Computed values

* 4H-SiC in P6₃mc, sulfur-on-carbon substitution complexed with a silicon-site vacancy, 4H polytype, charge 0, spin 1, on the hexagonal site of C and the hexagonal site of Si, about Cs symmetry, nucleus: Si with 4 C at 1.83 to 1.90 Å, 1.83 Å from the atom with the most spin, mean of 2 alike: DD-PBE0 on HSE06 geometries (remark: the isotropic part lacks core polarization) ²⁹Si Fermi contact term 12.0 MHz, A_dip(²⁹Si) (A∥ = A_iso + 2A_dip) -0.09 MHz
* zinc-blende Si₀.₅Ge₀.₅ in F4̄3m, cobalt-on-silicon substitution, an ordered alloy, charge -1, spin 1, about Cs symmetry, nucleus: Si with 4 Ge at 2.41 to 2.42 Å, 3.85 Å from the atom with the most spin, mean of 2 alike: r2SCAN on HSE06 geometries (remark: the isotropic part lacks core polarization) ²⁹Si Fermi contact term 4.09 MHz, A_dip(²⁹Si) (A∥ = A_iso + 2A_dip) 1.06 MHz
* diamond cubic Si, selenium on a lattice site complexed with a hydrogen interstitial, charge 0, spin 1/2, about C3v symmetry, nucleus: Si with 4 Si at 2.35 to 2.36 Å, 3.86 Å from the atom with the most spin, mean of 3 alike: r2SCAN on HSE06 geometries (remark: the cell is far too small for this state; the isotropic part lacks core polarization) ²⁹Si Fermi contact term -20.2 MHz, A_dip(²⁹Si) (A∥ = A_iso + 2A_dip) -0.72 MHz
* zircon-type HfSiO₄, lanthanum-on-hafnium substitution complexed with an oxygen-site vacancy, charge -2, spin 1/2, about Cs symmetry, nucleus: Si with 3 O at 1.70 to 1.72 Å, 2.99 Å from the atom with the most spin: HSE06 (remark: the isotropic part lacks core polarization) ²⁹Si Fermi contact term -80.2 MHz, A_dip(²⁹Si) (A∥ = A_iso + 2A_dip) -11.9 MHz
* ZrSiO4 in I41/amd, P on Si's site next to interstitial H, charge -1, spin 1/2, about C1 symmetry, nucleus: Si with 4 O at 1.62 to 1.63 Å, 3.01 Å from the atom with the most spin: DD-PBE0 on HSE06 geometries (remark: this charge is never the stable one; the isotropic part lacks core polarization) ²⁹Si Fermi contact term -0.65 MHz, A_dip(²⁹Si) (A∥ = A_iso + 2A_dip) -0.41 MHz
* wurtzite AlN, sulfur-on-nitrogen substitution complexed with a silicon-on-aluminum substitution, charge +1, spin 1/2, about Cs symmetry, nucleus: Si with 3 N at 1.77 to 1.78 Å and 1 S at 2.30 Å, part of the defect and with the most spin: DD-PBE0 on HSE06 geometries (remark: the isotropic part lacks core polarization) ²⁹Si Fermi contact term -291 MHz, A_dip(²⁹Si) (A∥ = A_iso + 2A_dip) -44.4 MHz
* Si₂N₂O in Cmc2₁, fluorine-on-oxygen substitution complexed with a nitrogen-on-oxygen antisite, charge +1, spin 1/2, about Cs symmetry, nucleus: Si with 4 N at 1.70 to 1.74 Å, 1.7 Å from the atom with the most spin, mean of 2 alike: HSE06 (remark: the isotropic part lacks core polarization) ²⁹Si Fermi contact term 32.6 MHz, A_dip(²⁹Si) (A∥ = A_iso + 2A_dip) -0.93 MHz
* bixbyite Y₂O₃, nitrogen-on-oxygen substitution complexed with a silicon-on-yttrium substitution, charge -1, spin 1/2, on the Y site with 6 O at a mean 2.28 Å, about C1 symmetry, nucleus: Si with 3 O at 1.69 to 1.73 Å and 1 N at 1.74 Å, part of the defect, 3.77 Å from the atom with the most spin: r2SCAN on HSE06 geometries (remark: this charge is never the stable one; the isotropic part lacks core polarization) ²⁹Si Fermi contact term -19.1 MHz, A_dip(²⁹Si) (A∥ = A_iso + 2A_dip) -0.85 MHz
* quartz (SiO₂) in P3₂21, gallium-on-silicon substitution complexed with a germanium-on-silicon substitution, charge 0, spin 1/2, about C1 symmetry, nucleus: Si with 4 O at 1.59 to 1.62 Å, 3.52 Å from the atom with the most spin: HSE06 (remark: HSE06, which gave the structure, may spread the hole too far; the isotropic part lacks core polarization) ²⁹Si Fermi contact term 0.83 MHz, A_dip(²⁹Si) (A∥ = A_iso + 2A_dip) -0.31 MHz
* beta-Si₃N₄, technetium-on-silicon substitution, charge +2, spin 1/2, about Cs symmetry, nucleus: Si with 4 N at 1.71 to 1.79 Å, 3.16 Å from the atom with the most spin: r2SCAN on HSE06 geometries (remark: the isotropic part lacks core polarization) ²⁹Si Fermi contact term -12.3 MHz, A_dip(²⁹Si) (A∥ = A_iso + 2A_dip) -1.75 MHz
* m-HfO₂, aluminum-on-hafnium substitution complexed with a silicon-on-hafnium substitution, charge 0, spin 1/2, about C1 symmetry, nucleus: Si with 4 O at 1.64 to 1.66 Å, part of the defect, 2.87 Å from the atom with the most spin: DD-PBE0 on HSE06 geometries (remark: a lower, rearranged state exists; the isotropic part lacks core polarization) ²⁹Si Fermi contact term 17.4 MHz, A_dip(²⁹Si) (A∥ = A_iso + 2A_dip) -0.62 MHz
* cubic diamond (C), silicon–vacancy pair, charge -1, spin 1/2, about C2h symmetry, nucleus: Si with 6 C at 1.95 to 1.98 Å, part of the defect, 1.98 Å from the atom with the most spin: PBEsol on HSE06 geometries (remark: the isotropic part lacks core polarization) ²⁹Si Fermi contact term 34.1 MHz, A_dip(²⁹Si) (A∥ = A_iso + 2A_dip) -0.92 MHz